DFT results

bare (0001) face of beta-Si$_{3}$N$_{4}$, surface N atom (bonded to 3 Si; level with the surface's top heavy atom; one of 3 alike) by r²SCAN on r²SCAN+rVV10 geometries (remark: the surface is metastable, as it has a lower form) → net Bader charge of the nitrogen atom in the ground state -2.28 e, QTAIM charge of N in the presence of the core hole, including the hole's charge -1.74 e